DFT results

## Ti3MoC4 (R-3m)
PET-MAD-S 1.6 (machine-learned potential) results
C44: 184.3 GPa
Poisson's ratio (Voigt–Reuss–Hill average): 0.232
aggregate compressional wave velocity VP: 8.980 km s⁻¹
isotropic aggregate VS: 5.307 km s⁻¹
Debye temperature ΘD from the average sound velocity: 806.4 K

## HfLiPd2 (Fm-3m, #225), lattice parameters set to MgHfPd2 values
PBEsol results
C44: 31.02 GPa
Poisson's ratio (Voigt–Reuss–Hill average): 0.416
aggregate compressional wave velocity VP: 3.470 km s⁻¹
isotropic aggregate VS: 1.313 km s⁻¹
Debye temperature ΘD from the average sound velocity: 173.7 K

## Co4Nb5W (P4/mmm, #123)
PET-OMat-S (machine-learned potential) results
remark: doubtful: it relaxed to a cell whose proportions differ from the given one's by over 8%
C44: 55.70 GPa
Poisson's ratio (Voigt–Reuss–Hill average): 0.366
aggregate compressional wave velocity VP: 5.055 km s⁻¹
isotropic aggregate VS: 2.327 km s⁻¹
Debye temperature ΘD from the average sound velocity: 314.5 K

## Mo13TaW2 (P4/mmm, #123)
PBEsol results
C44: 113.4 GPa
Poisson's ratio (Voigt–Reuss–Hill average): 0.302
aggregate compressional wave velocity VP: 6.152 km s⁻¹
isotropic aggregate VS: 3.276 km s⁻¹
Debye temperature ΘD from the average sound velocity: 437.3 K

## HgS5SeZn5 (P3m1, #156)
Stillinger-Weber (force field) results
C44: 24.52 GPa
Poisson's ratio (Voigt–Reuss–Hill average): 0.350
aggregate compressional wave velocity VP: 4.875 km s⁻¹
isotropic aggregate VS: 2.342 km s⁻¹
Debye temperature ΘD from the average sound velocity: 283.3 K

## Rh4W (I4/m, #87)
SevenNet-l3i5 (machine-learned potential) results
C44: 132.0 GPa
Poisson's ratio (Voigt–Reuss–Hill average): 0.361
aggregate compressional wave velocity VP: 5.304 km s⁻¹
isotropic aggregate VS: 2.472 km s⁻¹
Debye temperature ΘD from the average sound velocity: 339.6 K

## Co3Rh3Ti2 (R-3m, #166)
PET-OMat-S (machine-learned potential) results
C44: 91.70 GPa
Poisson's ratio (Voigt–Reuss–Hill average): 0.275
aggregate compressional wave velocity VP: 6.055 km s⁻¹
isotropic aggregate VS: 3.373 km s⁻¹
Debye temperature ΘD from the average sound velocity: 475.1 K

## Ge4Si3Sn5 (P3m1, #156)
PET-OMat-S (machine-learned potential) results
C44: 24.67 GPa
Poisson's ratio (Voigt–Reuss–Hill average): 0.257
estimated Vickers hardness (empirical correlation): 4.240 GPa
aggregate compressional wave velocity VP: 4.226 km s⁻¹
isotropic aggregate VS: 2.419 km s⁻¹
Debye temperature ΘD from the average sound velocity: 263.7 K

## BiFeGa2O6 (R3, #146)
HSE06 results
remark: not the ground state
C44: 61.92 GPa
largest on-site spin moment: 4.173 μB
Poisson's ratio (Voigt–Reuss–Hill average): 0.319
aggregate compressional wave velocity VP: 5.920 km s⁻¹
isotropic aggregate VS: 3.055 km s⁻¹
Debye temperature ΘD from the average sound velocity: 457.5 K

## Al2Mo5Ti (P-4m2, #115)
EAM (force field) results
C44: 70.43 GPa
Poisson's ratio (Voigt–Reuss–Hill average): 0.302
aggregate compressional wave velocity VP: 6.473 km s⁻¹
isotropic aggregate VS: 3.444 km s⁻¹
Debye temperature ΘD from the average sound velocity: 448.5 K

## Pt3Si (Pm-3m, #221)
r2SCAN results
C44: 74.55 GPa
Poisson's ratio (Voigt–Reuss–Hill average): 0.377
aggregate compressional wave velocity VP: 4.439 km s⁻¹
isotropic aggregate VS: 1.971 km s⁻¹
Debye temperature ΘD from the average sound velocity: 270.9 K

## NbCu7 (Fm-3m)
r2SCAN results
C44: 88.69 GPa
largest on-site spin moment: 1.045 μB
Poisson's ratio (Voigt–Reuss–Hill average): 0.326
aggregate compressional wave velocity VP: 5.128 km s⁻¹
isotropic aggregate VS: 2.606 km s⁻¹
Debye temperature ΘD from the average sound velocity: 373.4 K

## chalcopyrite cadmium tin diarsenide (I-42d, #122)
r2SCAN results
C44: 34.91 GPa
Poisson's ratio (Voigt–Reuss–Hill average): 0.299
aggregate compressional wave velocity VP: 4.001 km s⁻¹
isotropic aggregate VS: 2.142 km s⁻¹
Debye temperature ΘD from the average sound velocity: 233.5 K
observed: transverse speed of sound = 2.06 km/s, Debye temperature = 234 K (from lattice thermal conductivity and specific heat near 4 K)

## LaTiZr6 (P-6m2)
MACE-MPA-0 (machine-learned potential) results
C44: 23.13 GPa
Poisson's ratio (Voigt–Reuss–Hill average): 0.376
aggregate compressional wave velocity VP: 3.940 km s⁻¹
isotropic aggregate VS: 1.758 km s⁻¹
Debye temperature ΘD from the average sound velocity: 205.8 K

## Br5ClCrCs2 (I4mm, #107)
PET-OMat-S (machine-learned potential) results
C44: 4.91 GPa
Poisson's ratio (Voigt–Reuss–Hill average): 0.331
aggregate compressional wave velocity VP: 1.759 km s⁻¹
isotropic aggregate VS: 0.883 km s⁻¹
Debye temperature ΘD from the average sound velocity: 89.39 K

## Cd4Hg2S3Se3 (P3m1, #156)
MACE-MPA-0+D3(BJ) (machine-learned potential) results
C44: 9.65 GPa
Poisson's ratio (Voigt–Reuss–Hill average): 0.388
aggregate compressional wave velocity VP: 3.307 km s⁻¹
isotropic aggregate VS: 1.417 km s⁻¹
Debye temperature ΘD from the average sound velocity: 158.2 K

## AlHgZr2 (P4/mmm, #123)
SevenNet-l3i5 (machine-learned potential) results
C44: 49.23 GPa
Poisson's ratio (Voigt–Reuss–Hill average): 0.367
aggregate compressional wave velocity VP: 4.206 km s⁻¹
isotropic aggregate VS: 1.927 km s⁻¹
Debye temperature ΘD from the average sound velocity: 236.4 K

## Co3Sc4 (R-3m, #166)
SevenNet-0 (machine-learned potential) results
C44: 36.11 GPa
Poisson's ratio (Voigt–Reuss–Hill average): 0.352
aggregate compressional wave velocity VP: 4.941 km s⁻¹
isotropic aggregate VS: 2.361 km s⁻¹
Debye temperature ΘD from the average sound velocity: 305.8 K

## Ti2MoPt (P4/mmm)
EAM (force field) results
C44: 91.39 GPa
Poisson's ratio (Voigt–Reuss–Hill average): 0.346
aggregate compressional wave velocity VP: 5.063 km s⁻¹
isotropic aggregate VS: 2.459 km s⁻¹
Debye temperature ΘD from the average sound velocity: 323.6 K

## Hg3Mg3Se5Te (P3m1, #156)
PET-OMat-S+D3(BJ) (machine-learned potential) results
C44: 11.48 GPa
Poisson's ratio (Voigt–Reuss–Hill average): 0.371
aggregate compressional wave velocity VP: 3.289 km s⁻¹
isotropic aggregate VS: 1.488 km s⁻¹
Debye temperature ΘD from the average sound velocity: 163.4 K

## MgZrPdHg (F-43m)
r2SCAN results
C44: 47.34 GPa
Poisson's ratio (Voigt–Reuss–Hill average): 0.372
aggregate compressional wave velocity VP: 4.108 km s⁻¹
isotropic aggregate VS: 1.854 km s⁻¹
Debye temperature ΘD from the average sound velocity: 233.8 K

## ErRbS2 (P63/mmc, #194)
PET-OMat-S (machine-learned potential) results
C44: 23.30 GPa
Poisson's ratio (Voigt–Reuss–Hill average): 0.242
aggregate compressional wave velocity VP: 4.011 km s⁻¹
isotropic aggregate VS: 2.339 km s⁻¹
Debye temperature ΘD from the average sound velocity: 257.1 K

## Cl3InK (R-3, #148)
SevenNet-l3i5 (machine-learned potential) results
C44: 5.31 GPa
Poisson's ratio (Voigt–Reuss–Hill average): 0.360
aggregate compressional wave velocity VP: 2.839 km s⁻¹
isotropic aggregate VS: 1.329 km s⁻¹
Debye temperature ΘD from the average sound velocity: 139.6 K

## Mn2Ni9Sb (P4/mmm, #123)
SevenNet-0 (machine-learned potential) results
C44: 64.41 GPa
Poisson's ratio (Voigt–Reuss–Hill average): 0.363
aggregate compressional wave velocity VP: 5.168 km s⁻¹
isotropic aggregate VS: 2.397 km s⁻¹
Debye temperature ΘD from the average sound velocity: 352.9 K

## CoPd12Sn3 (P4/mmm, #123)
MACE-MPA-0 (machine-learned potential) results
C44: 72.45 GPa
Poisson's ratio (Voigt–Reuss–Hill average): 0.333
aggregate compressional wave velocity VP: 4.517 km s⁻¹
isotropic aggregate VS: 2.261 km s⁻¹
Debye temperature ΘD from the average sound velocity: 298.8 K

## AlMgScTe4 (I-4, #82)
PET-OMAD-S (machine-learned potential) results
C44: 12.21 GPa
Poisson's ratio (Voigt–Reuss–Hill average): 0.315
aggregate compressional wave velocity VP: 2.946 km s⁻¹
isotropic aggregate VS: 1.531 km s⁻¹
Debye temperature ΘD from the average sound velocity: 159.0 K

## AlCaGaPt2 (P4/nmm, #129), lattice parameters set to CaPt2AlSi values
PET-MAD-S 1.6 (machine-learned potential) results
C44: 36.00 GPa
Poisson's ratio (Voigt–Reuss–Hill average): 0.402
aggregate compressional wave velocity VP: 3.905 km s⁻¹
isotropic aggregate VS: 1.583 km s⁻¹
Debye temperature ΘD from the average sound velocity: 203.4 K

## Ta2MoPt (P4/mmm)
MACE-MPA-0 (machine-learned potential) results
C44: 63.87 GPa
Poisson's ratio (Voigt–Reuss–Hill average): 0.365
aggregate compressional wave velocity VP: 4.550 km s⁻¹
isotropic aggregate VS: 2.099 km s⁻¹
Debye temperature ΘD from the average sound velocity: 275.0 K

## FeHf2Mn3 (R-3m, #166)
PET-OMat-S (machine-learned potential) results
C44: 62.55 GPa
Poisson's ratio (Voigt–Reuss–Hill average): 0.345
aggregate compressional wave velocity VP: 4.358 km s⁻¹
isotropic aggregate VS: 2.119 km s⁻¹
Debye temperature ΘD from the average sound velocity: 293.7 K

## Y2CoIn8 (P4/mmm), on the lattice of Sc2CoIn8
PET-OMat-S (machine-learned potential) results
C44: 37.44 GPa
Poisson's ratio (Voigt–Reuss–Hill average): 0.294
aggregate compressional wave velocity VP: 3.985 km s⁻¹
isotropic aggregate VS: 2.151 km s⁻¹
Debye temperature ΘD from the average sound velocity: 254.0 K

## Co4Cu5 (I4/mmm, #139)
EAM (force field) results
C44: 93.18 GPa
Poisson's ratio (Voigt–Reuss–Hill average): 0.303
aggregate compressional wave velocity VP: 4.909 km s⁻¹
isotropic aggregate VS: 2.609 km s⁻¹
Debye temperature ΘD from the average sound velocity: 384.7 K

## B2BaBe2CdF2O6 (P-3, #147)
PET-OMat-S (machine-learned potential) results
C44: 33.79 GPa
Poisson's ratio (Voigt–Reuss–Hill average): 0.247
aggregate compressional wave velocity VP: 5.796 km s⁻¹
isotropic aggregate VS: 3.361 km s⁻¹
Debye temperature ΘD from the average sound velocity: 495.1 K